First-principles data

## non-crystalline InGaZnO4, O atom (bonded to 1 Ga and 2 Zn; 3.39 Å from the defect) at interstitial H (charge +1; as a hydroxyl; nearest metals Ga at 2.4 Å, Ga at 2.5 Å, Zn at 2.7 Å, Ga at 3.0 Å and Ga at 3.1 Å)
r²SCAN results
remark: not checked against measurements; a learned potential made the glass; without the cell's charged background, about 0.2 eV higher per unit of positive charge; with the core hole its sign may differ
O 1s binding energy shift without final-state effects, relative to the O average in the defect-free film: 0.38 eV
initial-state oxygen 1s core-electron binding energy minus that of the same atom without the defect: 0.01 eV